| formula | system | method | remark | result |
|---|---|---|---|---|
| a-Al2O3 (7.2 OH/nm²) | reaction C5HF6O2* + H* → Hhfac at a full inhibitor layer of hexafluoroacetylacetone (enol) (bound by Hhfac + OH* → C5HO2F6* + H2O; 2.7 per nm²), 1.11 nm² cell | r2SCAN+rVV10 | one patch of a glass that a learned potential made; the slab has a lower form | q_Bader of the reacting Al atom at the transition state 2.59 e; q_Bader of the reacting H atom at the transition state 0.67 e |
| amorphous SiO2 with 4.1 OH per nm² | reaction O-H* + AlMe2(OiPr) → O-AlMe(OiPr)* + CH4 (AlMe2(OiPr) = isopropoxodimethylaluminium), 1.45 nm² cell | r2SCAN+rVV10 | one patch of a glass that a learned potential made; the slab has a lower form | q_Bader of the reacting Al atom at the transition state 2.48 e; q_Bader of the reacting C atom at the transition state -0.73 e |
| clean Ru(0001) | reaction AlMe2(OiPr) → AlMe(OiPr)* + Me* (AlMe2(OiPr) = isopropoxodimethylaluminium) at a full inhibitor layer of butanethiol (bound by BuSH → C4H9S* + ½ H2; 5.7 per nm²), 1.57 nm² cell | r2SCAN+rVV10 | an unconfirmed saddle; the inhibitors move aside, over an unknown barrier | q_Bader of the reacting Al atom at the transition state 2.34 e; q_Bader of the reacting C atom at the transition state -0.36 e |